DFT results

Compound, Space group, Method, Crystallographic density Dx [g/cm3], Energy above the convex hull of competing phases [meV/atom], Cohesive energy [eV atom⁻¹]
BaSrEuBiO6, P-1, r²SCAN, 7.17, 12, 4.99